DFT results

ωB97M-V//ωB97X-D3(BJ) predicts that dissociative electron ionisation of an isolated YS molecule into Y⁺, neutral S and 2 outgoing electrons (remark: not checked against measurements; a ground state's spin is unsure; spin-contaminated) has a thermodynamic threshold (T = 0 K) of 11.30 eV.